DFT results

With r²SCAN, we obtain for GeSi2As4 in I-42m a rms displacement along one axis at 0 K (Ge) of 0.042 Å, a rms displacement along one axis at 0 K (Si) of 0.050 Å and a rms displacement along one axis at 0 K (As) of 0.042 Å.